Computed values

When W2Ta2Se7Te [Pm] is calculated with optB88-vdW, the theoretical E_gap is 0.00 eV. We ran GGA-PBE on IrAl2 [P4/mmm] (+2% biaxial strain in the (001) plane) and found that its near-Fermi-level density of states (DOS, window half-width ≈ 0.2 eV) is 0.346 states/eV per atom, its mean Fermi velocity ⟨v_F⟩ is 7.936 10⁵ m/s, its E_strain is 11.49 meV atom⁻¹ and its mean in-plane stress σ_∥ (positive = tensile) is 5.300 GPa. We ran LDA on InGa2PAs2 [P3m1] (+2% uniaxial strain along [11-20]) and found that its volume per atom is 23.6 Å^3/atom. We ran MACE-MPA-0 (machine-learned potential) on a 2D sheet of Mg2SnSe6Te and found that its ΔE_f is -0.46 eV/atom.